DFT results

Task: estimate the r2SCAN-D4//ωB97X-D3(BJ) result for the gas-phase dissociation CaF2 → CaF + F (remark: not checked against measurements).
Answer: bond dissociation energy at 0 K 6.01 eV

Q: What does optB88-vdW//rev-vdW-DF2 give for the reaction Hf(Cp)* → Hf(cyclo[CCHCHCHCH])* + H* on Si-terminated HfSi(210) (axes b < c < a) (remark: the same calculation in rev-vdW-DF2 missed its lab check)?
A: The activation barrier from the adsorbed reactant is 1.00 eV.